Computed values

At the PBEsol ΔSCF on HSE06 geometries level, a Si atom (bonded to 1 H at 1.68 Å and 4 Si at 2.35 to 2.51 Å; bonded to the added H; 7.8 Å into the Si from the interface) at interstitial H (charge -1; 8.8 Å into the Si from the interface) in a stack of SiO2 on Si(001) under 1.5% biaxial tension (remark: atoms' shifts narrowly missed their lab check; one small model of the interface; the frozen core made Si's shifts 12% too large in test molecules) shows a core-level Si 2p binding-energy shift (relative to the same atom without the defect) of -0.41 eV, an initial-state part of the Si 2p shift (relative to the same atom without the defect) of -0.42 eV and a final-state (screening) part of the Si 2p shift (relative to the same atom without the defect) of 0.01 eV.
According to rev-vdW-DF2//r²SCAN+rVV10, the reaction MoCl5 → MoCl4* + Cl* at a full inhibitor layer of pyridine (bound by pyridine → pyridine*; 2.5 per nm²) on bare Ru(0001) slab (1.57 nm² cell) (remark: not checked against measurements; includes a rearrangement of the surface; the inhibitors move aside, over an unknown barrier) has a transition-state energy (relative to the separated reactants) of -3.63 eV, a shift of the transition-state energy by the inhibitor (inhibited less uninhibited surface, each at its best site) of 1.45 eV and a reaction energy (from the separated reactants to the adsorbed products) of -3.91 eV.
According to HSE06 hybrid DFT, fluorine replacing oxygen in bixbyite indium oxide (in its lowest form at each charge) (remark: not checked against measurements) has a change in formation energy at a hydrostatic volume change of -1.5% (charge +1, Fermi level at the valence band top) of 34 meV, a change in formation energy at a hydrostatic volume change of +1.5% (charge +1, Fermi level at the valence band top) of -35 meV, a change in formation energy at -2% biaxial strain in the (001) plane in the most favourable orientation (charge +1, Fermi level at the valence band top) of 63 meV, a change in formation energy at +2% biaxial strain in the (001) plane in the most favourable orientation (charge +1, Fermi level at the valence band top) of -33 meV, a change in formation energy at -1% strain under uniaxial stress along [110] in the most favourable orientation (charge +1, Fermi level at the valence band top) of 2 meV and a change in formation energy at +1% strain under uniaxial stress along [110] in the most favourable orientation (charge +1, Fermi level at the valence band top) of -18 meV.
At the r2SCAN meta-GGA level, a nitrogen interstitial in alpha-alumina (charge +3) (remark: metastable, as the same atoms form a lower defect) shows a Bader charge of Al (mean over 2 atoms 2.5 Å from the defect's centre) of 2.50 e, a Bader charge of O (one atom 2.8 Å from the defect's centre) of -1.66 e, a Bader charge of Al (mean over 2 atoms 2.9 Å from the defect's centre) of 2.51 e, a Bader charge of O (mean over 2 atoms 3.0 Å from the defect's centre) of -1.67 e and a Bader charge of O (one atom 3.8 Å from the defect's centre) of -1.67 e.
At the GGA-PBEsol level, migration of the nitrogen interstitial in A-lanthanum oxide (path: the lowest for long-range travel within one plane, charge +3) (remark: not checked against measurements) shows a lowest principal value of the saddle's elastic dipole less the ground state's orientation average (positive if it expands the crystal) of -2.5 eV, a middle principal value of the saddle's elastic dipole less the ground state's orientation average (positive if it expands the crystal) of -1.2 eV and a highest principal value of the saddle's elastic dipole less the ground state's orientation average (positive if it expands the crystal) of 6.3 eV.
At the rev-vdW-DF2//r²SCAN+rVV10 level, the reaction N(surface) + 3/2 F2(g) → 3 F(surface) + 1/2 N2(g) on rearranged bare (0001) surface of β-Si3N4 after fluorine replaces 1.3 nitrogen atoms per square nanometer in a ratio of 3 F to one N (1.50 nm² cell) (remark: not checked against measurements; a rebuilt layer, which a real surface needn't reach; its edge-sharing tetrahedra may be unusually reactive) shows a mean reaction energy (from zero up to this coverage) of -15.32 eV.
According to LAK on r²SCAN+rVV10 geometries, 2H-stacked WSe2 (P63/mmc) in which vanadium substitutes for 2% of the tungsten atoms (impurity density 3.2×10²⁰ cm⁻³) (bulk layered crystal, periodic array of neutral dopants, at the undoped r2SCAN+rVV10 lattice, no spin-orbit coupling) (remark: the same calculation in HSE06 missed its lab check) has a calculated change in the band gap on doping (between the host-like band edges) of -0.036 eV.
According to unimolecular rate theory on ωB97M(2)//PBE0-D3(BJ), gaseous Hf(N(CH3)2)3Cp (10 Pa in 100 Pa of N2) (remark: the same calculation in ωB97M-V missed its lab check on main-group rates) has a log10 of an upper bound on the total one-step unimolecular decomposition rate in s⁻¹ (100 °C) of -12.0, a log10 of an upper bound on the total one-step unimolecular decomposition rate in s⁻¹ (200 °C) of -5.5, a log10 of an upper bound on the total one-step unimolecular decomposition rate in s⁻¹ (300 °C) of -1.3, a log10 of an upper bound on the total one-step unimolecular decomposition rate in s⁻¹ (400 °C) of 1.6 and a temperature at which an upper bound on the total one-step unimolecular decomposition rate reaches 0.01 s⁻¹ of 280 °C.
At the r²SCAN+rVV10 level, wurtzite-type AlN with gadolinium substituted on 16.7% of the cation sites ((0001) film at 0% biaxial strain, one quasi-random Al40Gd8N48 cell) shows a mean Bader charge of Al of 2.49 e, a mean Bader charge of Gd of 1.87 e and a mean Bader charge of N of -2.39 e.
According to HISS, non-defect O atom near the interface of a-InGaZn4O7 with an a-HfO2 overlayer (0.2 Å into the amorphous HfO2 from interface 1, total charge +1, reaction: O-H → H on another O, sought towards the channel's middle) (remark: one path at one site in one model; not checked against measurements) has a forward barrier of 0.53 eV, a reverse barrier of 0.43 eV and a reaction energy (final less initial state) of 0.09 eV.
At the a collision-limit estimate on PBE0-D3(BJ) level, the gas-phase reaction Sn(NH2)3(NMe2) → Sn(NH2)2(NMe2) + NH2 (remark: not checked against measurements) shows a log10 of an upper bound on the high-pressure rate constant in s⁻¹ (200 °C) of -12.3, a log10 of an upper bound on the high-pressure rate constant in s⁻¹ (300 °C) of -6.9 and a log10 of an upper bound on the high-pressure rate constant in s⁻¹ (400 °C) of -3.2.
At the RPBE on rescaled r²SCAN geometries level, a free-standing 1.73 nm diameter [111] nanowire of Ta (Im-3m) (37 atoms per repeat) (remark: this method missed its lab check on elements' work functions) shows a work function of 4.20 eV.
According to RPBE on rescaled r²SCAN geometries, a substrate-free layer, 0.74 nm thick, parallel to the (111) plane of nickel monoaluminide (No. 221) (9 atomic layers, both faces Al-terminated, with 7.1 F atoms/nm² adsorbed in an ordered layer on the top face) (remark: not checked against measurements) has an adsorption energy per F atom (against ½ F2, negative if bound, without zero-point energy) of -4.21 eV.
At the transition-state theory on ωB97M-V//r²SCAN+rVV10 level, the reaction O-H* + MoO2Cl2 → O-MoO2Cl* + HCl at a full inhibitor layer of trimethoxy(propyl)silane (bound by Si(nPr)(OMe)3 + H* → SiC5H13O2* + CH4O; 2.0 per nm²) on non-crystalline TiO2 with 4.1 surface OH groups per square nanometer (1.46 nm² cell, gas at 10 Pa) (remark: not checked against measurements; from a constrained structure, not a true saddle; one patch of a glass that a learned potential made; the products lie above the transition state; with estimated vibrations) shows a Arrhenius activation energy of the reaction from the adsorbed state (400 °C) of 0.81 eV, a log10 of the rate constant of the reaction from the adsorbed state in s⁻¹ (400 °C) of 7.1 and a log10 of the reaction probability per collision (400 °C) of -0.7.
According to PBEsol + Boltzmann transport with a constant relaxation time, pyrite-type copper ditelluride (r2SCAN structure) (remark: the same calculation in r2SCAN missed its lab check on Hall coefficients for a constant mean free path) has an ordinary weak-field Hall coefficient at 295 K (negative if electron-like) of 1.49 ×10⁻¹⁰ m³/C.
According to HSE06-D3(BJ)//r²SCAN+rVV10, the reaction Zr(CH3)3* + F* + Al(CH3)3(g) → Zr(CH3)4* + AlF(CH3)2(g) at a top Zr atom (originally bonded to 6 F) on (100) face of β-ZrF4 (1.54 nm² cell) (remark: not checked against measurements) has a reaction energy of the ligand's uptake of 0.92 eV.